{"compound": "AcZrNbO6", "space_group": "P312", "method": "PBE0", "ε_s": 23.8}
{"compound": "Sr3Ga2As4", "space_group": "C2/c", "method": "r²SCANh", "ε_s": 16.7}